First-principles data

## hexagonal gallium mononitride, defect pair of a Mn substitutional on Ga and a Sc substitutional on Ga, charge +2, spin 1, about Cs symmetry, nucleus: N with 1 Mn at 1.80 Å and 3 Ga at 2.04 Å, 1.8 Å from the atom with the most spin, mean of 2 alike
HSE results
isotropic hyperfine parameter A_iso of ¹⁴N: -3.25 MHz
dipolar hyperfine coupling T of ¹⁴N (A∥ = A_iso + 2T): -2.48 MHz
¹⁴N NQCC: 1.27 MHz
asymmetry of the EFG tensor: 0.16
spin density integrated over the atom's Voronoi cell: -0.072 electrons
Ns↑ − Ns↓ in the atom's PAW sphere: -0.004 electrons

## SnS-type monolayer SnSiS₂ with Si and S in the upper half and Sn and S in the lower half, second-lowest form kept from a search in a 2×2 cell, on the polar form's lattice, space group P1
r2SCAN+rVV10 results
remark: not checked against measurements; the gap closes away from the polar form, so it's sensitive to the k-mesh; only roughly relaxed, and may have returned to the polar or another known form
total energy minus that of the polar form: -27.00 meV per 4-atom cell

## Ga-Gd co-doped h-BN-like AlN (8.33% Ga, 8.33% Gd of cation sites), constrained to be planar, stress-free, one quasi-random Al40Ga4Gd4N48 cell
r2SCAN+rVV10 results
volume per cation site: 20.97 Å3
c/a ratio: 1.279

## wurtzite AlN [P63mc], Co on Al's site, charge +1, 5 unpaired electrons, no free-carrier scattering, 1e20 defects/cm³, averaged over directions
PBEsol (partly with r2SCAN force constants) + T-matrix and Boltzmann transport results
remark: the same calculation in r2SCAN missed its lab check on dopants that give free carriers; the defect's scattering is probably a little low; leaves out scattering by the defect's spin or reorientation
kL (T = 200 K): 262 W/m·K
kL (T = 400 K): 127 W/m·K
kL (T = 600 K): 86.6 W/m·K

## a-InGaZnO (In:Ga:Zn = 1:3:6), O atom (neighbours Ga at 1.84 Å (which has 4 O), Zn at 1.87 Å (4 O), Ga at 1.95 Å (3 O); 3.39 Å from the defect) at an O vacancy holding one H (charge -1; as H on metal; the missing O was bonded to 1 Ga and 3 Zn; nearest metals Zn at 1.9 Å, Zn at 2.0 Å, Ga at 2.1 Å, Zn at 2.7 Å and Ga at 2.8 Å)
LAK ΔSCF on r2SCAN geometries results
remark: not checked against measurements; a learned potential made the glass; metals trap two of the electrons, and in HSE06 such forms are almost never as stable as charge +1; without the cell's charged background, about 0.2 eV higher per unit of positive charge
O 1s core-level shift (CLS) from the mean O binding energy in the pristine film: -0.11 eV

## Mo(211) surface carrying 8.3 adsorbed bromine atoms per nm², with no termination before adsorption, reaction Br(g) → Br(surface), 0.97 nm² cell
r2SCAN+rVV10 results
remark: this method missed its lab check; r2SCAN+rVV10's magnetism here may be an artefact
mean energy of reaction for building up this coverage from zero: -4.09 eV

## non-crystalline Ga-Zn oxide of metal composition Ga:Zn = 1:1, mean spectrum of 8 random O atoms, defect-free, quenched sample 6, 1 eV broadening, energy scale calibrated to ZnO's measured peak
r2SCAN with half a core hole results
remark: such values missed their lab check; a learned potential made the glass
O K-edge XANES onset energy at σ = 0.25 Mb: 532.53 eV
centroid energy of the O K-edge absorption spectrum between 528 and 548 eV: 539.06 eV
O K-edge NEXAFS peak position (1st of 2): 535.6 eV
hν at the 2nd of 2 O K-edge absorption maxima: 537.5 eV

## β-trisilicon tetranitride [P6₃/m, #176], defect pair of a B substitutional on Si and a Si antisite on the N site, charge +1, spin 1/2, on the N site with 3 Si at a mean 1.73 Å, about C1 symmetry, nucleus: Si with 1 N at 1.94 Å, 1 B at 2.17 Å and 2 Si at 2.21 Å, part of the defect and with the most spin
PBEsol on HSE06 geometries results
remark: the isotropic part lacks core polarization
isotropic part of the ²⁹Si hyperfine tensor: -240 MHz
silicon-29 dipolar hyperfine coupling constant (A∥ − A_iso)/2: -55.0 MHz

## ordered GeSe₀.₇₅S₀.₂₅ [P1̄, #2], Pd substitutional on Ge, an ordered alloy, on the 2i site with 1 S + 2 Se neighbours at a mean 2.53 Å
DD-RSH-CAM results
remark: this charge state isn't settled
nearest-neighbour distance dNN of Pd (neighbour: Ge), charge -2: 2.52 Å
displacement of Pd from the lattice site in charge state -2: 1.05 Å

## a-InGaZnO (In:Ga:Zn = 4:1:1), O atom (bonded to 1 In and 2 Ga; to 2 In and 2 Ga without the defect; 3.04 Å from the defect) at an O vacancy holding two H (charge 0; as two H on metals; the missing O was bonded to 3 In and 1 Zn; nearest metals In at 2.2 Å, Zn at 2.2 Å, In at 2.3 Å, In at 2.5 Å and Ga at 3.2 Å)
r²SCAN results
remark: not checked against measurements; a learned potential made the glass; with the core hole its sign may differ
ΔEB(O 1s, initial state) with respect to the pristine-film O average: -0.26 eV
O 1s BE shift (initial state only, same atom, defective minus pristine): -0.10 eV

## IrO₂ (iridium(IV) oxide) [P4₂/mnm, #136], cleavage on the (100) plane, rutile-type structure, cut between atomic planes 0.53 Å apart, with O outermost on both sides
RPBE on rescaled r2SCAN geometries results
remark: not checked against measurements; may be of another magnetic state
relaxed work of separation W_sep in the 1×1 surface cell (both surfaces combined): 3.20 J/m2
sum of the unrelaxed surface energies of the two cleavage faces (γ1 + γ2): 3.60 J/m2
ideal cleavage strength (rigid separation, estimated at the opening where the r2SCAN stress peaks): 33.5 GPa

## [TeO₂F₂]²⁻ in aqueous solution, seesaw, singlet
ωB97M-V/SMD//B3LYP-D4 with no outer waters results
Te–F Wiberg bond index: 0.32
Te–O(oxo) Wiberg bond order: 1.01

## regular Hf atom (as a self-trapping site) near the interface of HfO2/SiO2 on Si(001), 2.8 Å into the amorphous HfO2 from interface 3, the second interface of SiO2 with HfO2, at a site bonded to 5 O, Fermi level at the VBM of Si
r²SCAN results
remark: one site in one model; not checked against measurements
E_form in charge state q = 0, referenced to the as-built neutral configuration: 0.00 eV

## α-cristobalite SiO2(101) with 4.9 single silanols per nm², reaction O-Si(SiCl3)Cl2* + H2 → O-SiH(SiCl3)Cl* + HCl (co-reactant's ligand exchange; following O-H* + Si2Cl6 → O-Si(SiCl3)Cl2* + HCl; the grafted Si is bonded to one O of the surface; SiCl3 = trichlorosilyl), 1.63 nm² cell
r2SCAN+rVV10 results
remark: charges from the smooth valence density
transition-state Bader charge of the reacting silicon atom: 2.04 e
transition-state Bader charge of the reacting chlorine atom: -0.65 e

## hydroxylated anatase TiO₂ (001) facet with 4.7 singly coordinated OH groups per nm², surface Ti atom (bonded to 4 O, and to O of the adsorbate; 1.5 Å below the adsorbate-free surface's top heavy atom) beside the adsorbed product of the step OH* + AcOH → OAc* + H2O, coverage 0.78 per nm²
PBEsol ΔSCF on r2SCAN+rVV10 geometries results
remark: the real surface's full reconstruction is left out; its calibration, in a metal, may not carry over; the product may have lower forms; less sure for a transition metal in a compound
Ti 2p3/2 binding energy (referenced to the vacuum level of the adsorbate-free surface, calibrated to one measured line): 462.89 eV

## amorphous In-Ga oxide (In:Ga = 2:1), Ga atom (bonded to 5 O; 3.69 Å from the defect) at an O vacancy (charge +2; the missing O was bonded to 2 In and 1 Ga; nearest metals Ga at 2.0 Å, In at 2.3 Å, In at 2.6 Å, Ga at 2.9 Å and Ga at 3.7 Å)
LAK on r2SCAN geometries results
remark: such values missed their lab check; a learned potential made the glass
⁷¹Ga quadrupolar coupling constant C_Q: -8.1 MHz

## non-crystalline In-Zn oxide of metal composition In:Zn = 1:1, O atom (neighbours In at 2.02 Å (which has 5 O), In at 2.05 Å (5 O), Zn at 2.09 Å (5 O), Zn at 2.33 Å (5 O); 2.54 Å from the defect) at an O vacancy (charge +2; the missing O was bonded to 3 In and 1 Zn; nearest metals Zn at 1.8 Å, In at 2.5 Å, In at 2.7 Å, In at 2.7 Å and Zn at 3.0 Å)
r2SCAN with a full core hole results
remark: such values missed their lab check; a learned potential made the glass; includes a lasting rearrangement of the glass
O K-edge onset energy relative to that of the same atom in the defect-free cell: -0.39 eV
shift in the center of gravity of the O K-edge absorption relative to the same atom without the defect: 0.23 eV

## borosilicate glass with four B to 15 Si (modelled as Si30B8O72), one He atom, at one cell's bottleneck, in a ring of 8 Si and 8 O atoms, centred 2.14 Å from the nearest atom of the undisturbed glass, closest contact He to O 2.36 Å
rev-vdW-DF2 on r2SCAN+rVV10 geometries results
remark: not checked against measurements; the glass is a bond-switching model
permeation activation energy EP (maximum along the most favorable pathway through the glass, measured from the free gas): 0.27 eV
bottleneck energy of the easiest diffusion path through the glass, relative to the most stable site: 0.30 eV

## free-standing wurtzite (P6_3mc) AlN(101̄0) slab with 6 cation layers, 3×2 cell, bare, doped with 1 Y for Al per 92 Å² cell, dopants in the second cation layer
LDA on r2SCAN+rVV10 geometries results
remark: the same calculation in r2SCAN+rVV10 missed its lab check
yttrium segregation energy with respect to the slab center (negative values favor segregation): -0.310 eV per Y

## sphalerite zinc telluride, defect pair of an Al substitutional on Zn and a vacancy on the Zn sublattice, charge -1, Cs symmetry, local vibrational mode: the highest of 3, mainly a stretch of Te-Al
r²SCAN results
harmonic frequency ω: 326 cm⁻¹
harmonic vibrational frequency (64-site supercell, single k-point): 327 cm⁻¹

## WSi2 [I4/mmm], Ga on W's site
RPBE on r2SCAN geometries results
remark: not checked against measurements; may not be converged with the cell's size
heat of solution of gallium (references: bulk Ga and bulk W): 4.20 eV

## (V_As + H) near the interface of cation-terminated In₀.₅Ga₀.₅As(001) with overlying Al₂O₃, 4.9 Å into the In0.5Ga0.5As from interface 1, the upper cation-terminated (001) face of In0.5Ga0.5As against Al2O3
HSE results
remark: one site in one model; not checked against measurements
binding energy Eb referenced to an isolated H atom, positive for a bound state, with the defect charge unchanged at +2: 3.17 eV

## alpha-aluminum(III) oxide, Os substitutional on Al, charge 0, spin 1/2, about C3 symmetry, nucleus: O with 3 Al at 1.84 to 2.03 Å and 1 Os at 2.04 Å, 2.04 Å from the atom with the most spin, mean of 3 alike
r2SCAN on HSE06 geometries results
e²qQ/h for ¹⁷O: 2.94 MHz
spin density integrated over the atom's Voronoi cell: 0.030 electrons

## ligand exchange Nb(N(CH₃)₂)5 + BH₃ → NbH(N(CH₃)₂)4 + BH₂N(CH₃)₂ in the gas phase
transition-state theory with Eckart tunneling on ωB97M-V//ωB97X-D3(BJ) results
remark: not checked against measurements; in ωB97M-V at 300 °C it's limited by collisions, so only an upper bound; overstated, as the saddle lies below the reactants
base-10 logarithm of the high-pressure-limit probability of reaction per collision at 100 °C: 0.0
base-10 logarithm of the high-pressure-limit probability of reaction per collision at 200 °C: 0.0
base-10 logarithm of the high-pressure-limit probability of reaction per collision at 300 °C: 0.0
base-10 logarithm of the high-pressure-limit probability of reaction per collision at 400 °C: 0.0